{"compound": "BaCd2O3", "space_group": "P-3m1, No. 164", "method": "PBEsol", "G_VRH [GPa]": 32.73, "polycrystalline Young's modulus (Hill) [GPa]": 89.55, "C11 [GPa]": 158.1, "C12 [GPa]": 101.8, "C13 [GPa]": 84.29}
{"compound": "In4Al2As3Sb3", "space_group": "P3m1", "method": "PET-OMat-S (machine-learned potential)", "G_VRH [GPa]": 21.35, "polycrystalline Young's modulus (Hill) [GPa]": 55.26, "C11 [GPa]": 71.66, "C12 [GPa]": 32.70, "C13 [GPa]": 25.95, "C33 [GPa]": 90.42}
{"compound": "In3BAsSb3", "space_group": "Pm, No. 6", "method": "PBEsol", "G_VRH [GPa]": 19.98, "polycrystalline Young's modulus (Hill) [GPa]": 52.98, "Poisson's ratio (Voigt–Reuss–Hill average)": 0.326, "empirically estimated Vickers hardness [GPa]": 3.016, "v_L (polycrystal) [km s⁻¹]": 3.648, "speed of sound (shear waves, polycrystal) [km s⁻¹]": 1.853}
{"compound": "NbRuIrCu", "space_group": "Pmmm, No. 47", "method": "MACE-MPA-0 (machine-learned potential)", "G_VRH [GPa]": 109.3, "polycrystalline Young's modulus (Hill) [GPa]": 291.1, "Poisson's ratio (Voigt–Reuss–Hill average)": 0.332, "v_L (polycrystal) [km s⁻¹]": 5.786, "speed of sound (shear waves, polycrystal) [km s⁻¹]": 2.904, "Θ_D (elastic) [K]": 398.5}
{"compound": "OsPt4", "space_group": "I4/m, No. 87", "method": "SevenNet-l3i5 (machine-learned potential)", "G_VRH [GPa]": 77.42, "polycrystalline Young's modulus (Hill) [GPa]": 213.8, "C11 [GPa]": 386.0, "C12 [GPa]": 244.5, "C13 [GPa]": 266.1, "C33 [GPa]": 362.9}
{"compound": "HfSi3C4", "space_group": "P-4m2, No. 115", "method": "GFN1-xTB (tight binding)", "remark": "doubtful: the cell is unstable against strain in DFT", "G_VRH [GPa]": 53.73, "polycrystalline Young's modulus (Hill) [GPa]": 145.5, "C11 [GPa]": 335.0, "C12 [GPa]": 59.67, "C13 [GPa]": 118.5, "C33 [GPa]": 239.0}
{"compound": "Y3CoAl3Si2", "space_group": "P-62m, No. 189", "method": "SevenNet-0 (machine-learned potential)", "G_VRH [GPa]": 27.97, "polycrystalline Young's modulus (Hill) [GPa]": 75.67, "C11 [GPa]": 108.9, "C12 [GPa]": 69.40, "C13 [GPa]": 68.70, "C33 [GPa]": 146.1}
{"compound": "LaNi2B2", "space_group": "C2/c, No. 15", "method": "MACE-MPA-0 (machine-learned potential)", "G_VRH [GPa]": 48.35, "polycrystalline Young's modulus (Hill) [GPa]": 127.3, "Poisson's ratio (Voigt–Reuss–Hill average)": 0.317, "v_L (polycrystal) [km s⁻¹]": 5.061, "speed of sound (shear waves, polycrystal) [km s⁻¹]": 2.621, "Θ_D (elastic) [K]": 370.4}
{"compound": "Al2InB2As5", "space_group": "Cm", "method": "PET-MAD-S 1.6 (machine-learned potential)", "G_VRH [GPa]": 54.05, "polycrystalline Young's modulus (Hill) [GPa]": 132.6, "ω_max(Γ) of the simulation cell [cm-1]": 595.2, "mixing enthalpy with respect to Imm2 Al3B2As5 and Imm2 In3B2As5 [meV per atom]": 7.063, "Poisson's ratio (Voigt–Reuss–Hill average)": 0.227, "empirically estimated Vickers hardness [GPa]": 8.162}
{"compound": "InGa3BNP4", "space_group": "Cm, No. 8", "method": "PET-OMAD-S (machine-learned potential)", "G_VRH [GPa]": 53.13, "polycrystalline Young's modulus (Hill) [GPa]": 134.3, "ω_max(Γ) of the simulation cell [cm-1]": 861.7, "mixing enthalpy with respect to Cm Ga4BNP4 and Cm In4BNP4 [meV per atom]": 13.83, "Poisson's ratio (Voigt–Reuss–Hill average)": 0.264, "v_L (polycrystal) [km s⁻¹]": 6.011}
{"compound": "NbNi6Al", "space_group": "P-6m2, No. 187", "method": "SevenNet-l3i5 (machine-learned potential)", "G_VRH [GPa]": 58.89, "polycrystalline Young's modulus (Hill) [GPa]": 162.2, "C11 [GPa]": 309.5, "C12 [GPa]": 186.1, "C13 [GPa]": 161.5, "C33 [GPa]": 338.7}
{"compound": "Ba3LaC4", "space_group": "I4/mmm, No. 139", "method": "MACE-MPA-0 (machine-learned potential)", "remark": "doubtful: it relaxed to a cell whose proportions differ from the given one's by over 8%", "G_VRH [GPa]": 17.84, "polycrystalline Young's modulus (Hill) [GPa]": 46.98, "C11 [GPa]": 70.30, "C12 [GPa]": 31.02, "C13 [GPa]": 28.03, "C33 [GPa]": 69.88}
{"compound": "Ti3Ru3GeSi2", "space_group": "P-62m", "method": "PET-OMat-S (machine-learned potential)", "G_VRH [GPa]": 72.59, "polycrystalline Young's modulus (Hill) [GPa]": 193.0, "C11 [GPa]": 298.7, "C12 [GPa]": 123.2, "C13 [GPa]": 162.4, "C33 [GPa]": 212.3}
{"compound": "InGa2N2As", "space_group": "P3m1, No. 156", "method": "SevenNet-l3i5 (machine-learned potential)", "G_VRH [GPa]": 32.90, "polycrystalline Young's modulus (Hill) [GPa]": 88.08, "C11 [GPa]": 132.5, "C12 [GPa]": 63.09, "C13 [GPa]": 64.02, "C33 [GPa]": 179.7}
{"compound": "TaNbInC", "space_group": "P-3m1, No. 164", "method": "MACE-MPA-0 (machine-learned potential)", "G_VRH [GPa]": 82.99, "polycrystalline Young's modulus (Hill) [GPa]": 213.8, "C11 [GPa]": 294.0, "C12 [GPa]": 107.4, "C13 [GPa]": 109.5, "C33 [GPa]": 270.8}
{"compound": "CaCdH2O2F2", "space_group": "Pm, No. 6", "method": "LDA", "G_VRH [GPa]": 26.83, "polycrystalline Young's modulus (Hill) [GPa]": 73.65, "ω_max(Γ) of the simulation cell [cm-1]": 3214, "mixing enthalpy with respect to Pmn21 CaHOF and Pmn21 CdHOF [meV per atom]": -5.361, "Poisson's ratio (Voigt–Reuss–Hill average)": 0.373, "v_L (polycrystal) [km s⁻¹]": 5.587}
{"compound": "AlNbO4 (aluminum orthoniobate)", "space_group": "F-43m, No. 216", "method": "BEEF-vdW", "G_VRH [GPa]": 20.32, "polycrystalline Young's modulus (Hill) [GPa]": 56.80, "C11 [GPa]": 109.5, "C12 [GPa]": 83.64, "C44 [GPa]": 27.50}
{"compound": "KAuTe", "space_group": "P63/mmc", "method": "PBEsol", "G_VRH [GPa]": 16.93, "polycrystalline Young's modulus (Hill) [GPa]": 43.20, "C11 [GPa]": 97.11, "C12 [GPa]": 49.85, "C13 [GPa]": 10.60, "C33 [GPa]": 27.31}
{"compound": "Al4ZrSiO10", "space_group": "Amm2, No. 38", "method": "rigid-ion Morse (force field)", "G_VRH [GPa]": 67.00, "polycrystalline Young's modulus (Hill) [GPa]": 181.7, "ω_max(Γ) of the simulation cell [cm-1]": 1062, "Poisson's ratio (Voigt–Reuss–Hill average)": 0.356, "v_L (polycrystal) [km s⁻¹]": 8.739, "speed of sound (shear waves, polycrystal) [km s⁻¹]": 4.132}
{"compound": "InAl4N5", "space_group": "I-4, No. 82", "method": "r2SCAN", "G_VRH [GPa]": 113.5, "polycrystalline Young's modulus (Hill) [GPa]": 285.3, "C11 [GPa]": 317.5, "C12 [GPa]": 115.5, "C13 [GPa]": 152.9}
{"compound": "InLaCuGa2", "space_group": "I-4m2", "method": "MACE-MPA-0 (machine-learned potential)", "G_VRH [GPa]": 38.92, "polycrystalline Young's modulus (Hill) [GPa]": 99.19, "C11 [GPa]": 123.0, "C12 [GPa]": 39.43, "C13 [GPa]": 55.81, "C33 [GPa]": 111.2}
{"compound": "Ti2Co2Al", "space_group": "Immm", "method": "PET-OMat-S (machine-learned potential)", "G_VRH [GPa]": 50.32, "polycrystalline Young's modulus (Hill) [GPa]": 136.0, "Poisson's ratio (Voigt–Reuss–Hill average)": 0.351, "v_L (polycrystal) [km s⁻¹]": 6.170, "speed of sound (shear waves, polycrystal) [km s⁻¹]": 2.953, "Θ_D (elastic) [K]": 411.7}
{"compound": "SrRh2P2", "space_group": "P3221", "method": "SevenNet-l3i5 (machine-learned potential)", "G_VRH [GPa]": 28.63, "polycrystalline Young's modulus (Hill) [GPa]": 79.92, "C11 [GPa]": 156.5, "C12 [GPa]": 115.3, "C13 [GPa]": 104.4, "C33 [GPa]": 192.8}
{"compound": "Y3Ru2In", "space_group": "P4/mmm, No. 123", "method": "SevenNet-l3i5 (machine-learned potential)", "G_VRH [GPa]": 18.47, "polycrystalline Young's modulus (Hill) [GPa]": 51.36, "C11 [GPa]": 136.0, "C12 [GPa]": 70.50, "C13 [GPa]": 63.35, "C33 [GPa]": 76.84}